DFT results

Y2Rh5AgGe2 (space group P4/mbm); DFT-r2SCAN; plasma frequency: 3.40 eV; RMS Fermi velocity: 4.10 ×10⁵ m/s; electrical resistivity times electron MFP: 19.6 ×10⁻¹⁶ Ω m²; ħω_p,min: 2.78 eV; max. plasma freq.: 4.37 eV; resistivity–mean free path product along the best axis: 12.3 ×10⁻¹⁶ Ω m²
orthorhombic Tm4Ni13C4 (space group Cmmm); DFT-r2SCAN; plasma frequency: 2.04 eV; RMS Fermi velocity: 2.02 ×10⁵ m/s; electrical resistivity times electron MFP: 26.7 ×10⁻¹⁶ Ω m²; ħω_p,min: 1.82 eV; max. plasma freq.: 2.15 eV; resistivity–mean free path product along the best axis: 24.3 ×10⁻¹⁶ Ω m²